Compound, Symmetry, Theory, Result
Pd2B, Pnnm, r2SCAN, calculated energy gap 0.0 eV
Bi1 O4 Sc1, P2/c, "HSE06, on the structure from r2SCANh", high-frequency dielectric constant (HSE06) 4.76
Y2Se3, Fddd, r2SCAN+rVV10, incompressibility 46 GPa
O9 V3 Y2, P21, r2SCAN+U, shear elastic modulus 87 GPa; elastic modulus 222 GPa